Within vdW-DF-C09, Zr4WC5 (R-3m) (+1% biaxial strain in the (0001) plane) is found to have a density of states within about 0.2 eV of the Fermi level of 0.246 states/eV per atom, an energy relative to the unstrained cell of 4.353 meV/atom and a mean in-plane stress, positive in tension of 5.349 GPa. Within PBE+SOC, Ga3InN2As2 (Pm, monoclinic) (at 12 GPa) is found to have a density of states within about 0.2 eV of the Fermi level of 0.104 states/eV per atom. VMg4N4 (P-43m, cubic) (+1.2% biaxial strain in the (001) plane) was studied in DFT-PBEsol, where its density of states within about 0.2 eV of the Fermi level equals 0.327 states/eV per atom, its spin polarisation near the Fermi level equals 99.62 %, its largest spin moment on one atom equals 0.985 μB, its energy relative to the unstrained cell equals 2.859 meV/atom and its mean in-plane stress, positive in tension equals 3.216 GPa. Within DFT (LDA), BiNiCuAg (F-43m, cubic) is found to have a density of states within about 0.2 eV of the Fermi level of 0.342 states/eV per atom and a mean Fermi velocity of 6.335 10⁵ m/s. distorted 1T-NbTe2 (-0.8% biaxial strain in the (001) plane) was studied in optB86b-vdW, where its density of states within about 0.2 eV of the Fermi level equals 0.409 states/eV per atom. TiWO4 (I-4m2, tetragonal) was studied in DFT-PBE, where its density of states within about 0.2 eV of the Fermi level equals 0.334 states/eV per atom. Within WC, ordered Hf1.5Ti1.5C2 (P3m1, trigonal) is found to have a density of states within about 0.2 eV of the Fermi level of 0.396 states/eV per atom. zinc-blende Sn0.5Ge0.5 (at 4 GPa) was studied in DFT-PBE (remark: doubtful), where its density of states within about 0.2 eV of the Fermi level equals 0.031 states/eV per atom. Within revPBE, PbZnSeTe (Fmmm) (at 4 GPa) is found to have a density of states within about 0.2 eV of the Fermi level of 0.481 states/eV per atom. Zr2HfMg (Pmm2, orthorhombic) (at 6 GPa) was studied in DFT-PBEsol, where its density of states within about 0.2 eV of the Fermi level equals 1.058 states/eV per atom. Within rev-vdW-DF2, AlZn2Li2Sb (R3m, rhombohedral) (-1% uniaxial strain along [0001]) is found to have a density of states within about 0.2 eV of the Fermi level of 0.256 states/eV per atom. Within GFN1-xTB (tight binding), GaB4N3As2 (R3m) is found to have a density of states within about 0.2 eV of the Fermi level of 0.018 states/eV per atom.